LAK ΔSCF on r²SCAN geometries run on a-InGaZnO₄ (low density, 5.24 g/cc), hydroxyl's O at interstitial H (charge -1; with two electrons trapped on metals) (remark: a learned potential made the glass; without the cell's charged background, about 0.2 eV higher per unit of positive charge; some sites may ionize in a larger cell; some sites aren't minima in HSE06; most sites include a lasting rearrangement of the glass; most sites are probably less stable than at charge +1) finished: site-averaged oxygen 1s core-electron binding energy shift (ΔCEBE) for the 6 sites bonded to 1 indium and 1 gallium atoms, relative to the oxygen mean in the defect-free film = 1.07 eV, site-averaged oxygen 1s core-electron binding energy shift (ΔCEBE) for the 6 sites bonded to 1 indium and 1 zinc atoms, relative to the oxygen mean in the defect-free film = 0.80 eV, site-averaged oxygen 1s core-electron binding energy shift (ΔCEBE) for the 3 sites bonded to 1 indium and 2 zinc atoms, relative to the oxygen mean in the defect-free film = 1.24 eV